Computed values

compound & space group & case & method & remark & result \\
\hline
ordered ZnS$_{0.5}$Se$_{0.5}$ & R3m & Ga$_\text{Zn}$ defect (next to 3 S and 1 Se), 1 in 14 & DFT (PBEsol) & - & a-axis length 3.917 Å; c 19.08 Å; average of the 4 shortest interatomic distances from the doping site 2.510 Å; ΔV/V (per-atom volumes) 1.694 % \\
BaSr2Ti3O9 & P-3m1 & Sb substituting for Ti (site 1 of 2), 1 in 9 & DFT (PBE) & doubtful & substitution energy E$_{sub}$ 6.03 eV \\
V2MoO8 & - & Ti substituting for V (site 2 of 2) in a sheet, 1 in 6 & DFT (PBE) & - & total spin magnetic moment of the cell 1 μ_B; largest atomic spin magnetic moment 0.286 μ_B \\
ordered Mg$_{0.5}$Zn$_{0.5}$S$_{0.5}$Se$_{0.5}$ (11$\bar{2}$0) surface & P3m1 & 10.1 Å film & PBE+U & doubtful: it includes the strain energy of another functional's geometry & γ$_{surf}$ 0.41 J m⁻² \\
NbSiC$_{2}$ & P3m1 & - & DFT (PBE) & doubtful: it includes the strain energy of another functional's geometry & formation enthalpy -0.03 eV/atom \\
ordered GaTe$_{0.25}$Se$_{0.75}$ & P2/m & 2D sheet, 1 layer & PBE+D3(BJ) & - & cleaving energy 0.30 J m⁻² \\
Al2NP & R-3m & - & r2SCAN meta-GGA & - & density of states N(E) averaged over approximately E$_{F}$ ± 0.4 eV 0.168 states/eV per atom \\
KBe$_{2}$BO$_{3}$F$_{2}$ & R32 & Cl$_\text{F}$ defect, 1 in 8 & DFT (PBEsol) & - & a-axis length 4.433 Å; c 19.74 Å; mean nearest-neighbor distance d$_{NN}$ of the dopant site 2.037 Å; ΔV/V (per-atom volumes) 5.027 % \\